Computed values

compound	case	theory	remark	anharmonic wavenumber (Morse estimate) [cm-1]
α-cristobalite SiO$_2$(101) surface with 4.9 single silanol groups per nm²	band of the O-H stretch of weakly hydrogen-bonded OH bonded to Si (the higher in wavenumber of 2 such; 2 modes per cell) at the reacting site before the step O-SiMe3* + ZrCl4 → O-ZrCl3* + SiMe3Cl (earlier: SiMe3(NMe2) binds at O-H and loses NMe2 as HNMe2), computational cell 1.6 nm² in area	r2SCAN+rVV10	such values missed their lab check in r2SCAN+rVV10; rough for a hydrogen-bonded group	3556
β-Si$_3$N$_4$(0001) covered with NH$_2$ (6.0 nm⁻²) and NH (6.0 nm⁻²)	band of the N-H stretch of hydrogen-bonded NH bonded to two Si (one mode per cell) at the reacting site after the step N-HfCl(NH2)2* + NH3 → N-Hf(NH2)3* + HCl (earlier: HfCl4 binds at N-H and loses Cl as HCl, then NH3 replaces the grafted group's Cl with NH2, releasing HCl (twice)), computational cell 1.5 nm² in area	r2SCAN+rVV10	such values missed their lab check in r2SCAN+rVV10; the product may have lower forms; rough for a hydrogen-bonded group	3229